DFT results

HSE06+D3 predicts that LiZn4AsSe3 in No. 186 has a cell volume per atom of 20 Å³/atom.
r2SCAN, of the electrons alone, at long wavelengths gives calcite-type GaBO3 a refractive index of 1.859 and a double refraction of 0.092.
DFT (r2SCAN) gives CsAl3O5 in No. 15 an ion-clamped dielectric constant (r²SCAN) of 2.50.
crystal optics for second-harmonic generation (r2SCAN's bands, shifted to HSE06's gap) predicts that TlVO2(TeO3) in No. 33 (wavelength: 1064) has a birefringence (λ = 1064 nm) of 0.058 and a shortest phase-matching SHG output wavelength of 695 nm.
DFT (r2SCAN) gives ZnF2 in No. 60 (temperature: 300) a proportion of heat-carrying phonon scattering due to four-phonon interactions in an r2SCAN BTE calculation at 300 K of 8 % and a MFP below which phonons contribute 50% of κ_lat at 300 K (r²SCAN, BTE) of 15.6 nm.
DFT (r2SCAN) predicts that LiLaSn2 in No. 63 has a net spin moment of 0.0 Bohr magnetons per atom.
DFT (r2SCAN) gives Li2NiH5 in P4/mmm a formation energy per atom of -0.3 eV per atom.
hybrid DFT (HSE06) predicts that LiBaI3 in No. 221 has a calculated minimum direct band gap of 3.67 eV.